Simulation summary

freestanding Hf0.5Zr0.5O2 membrane with (110) faces and 8 cation layers, derived from the polar oIII polymorph (Pca2_1), polarization along c, alternating Hf/Zr cation planes, biaxially strained by -3%, bare surfaces
functional: PBEsol on r²SCAN+rVV10 geometries
remark: not checked against measurements
energy of the corresponding bulk at the same strain with respect to unstrained monoclinic (P21/c) bulk: 132.8 meV per cation

substrate-free film comprising 5 (111) cation planes of the cubic ZrO2 crystal (P-43m), at -3% biaxial strain, bare, held to its symmetry
functional: one-shot HSE06 on r²SCAN+rVV10 orbitals and geometries
remark: not checked against measurements
energy of the corresponding bulk at the same strain with respect to unstrained monoclinic (P21/c) bulk: 169.4 meV per cation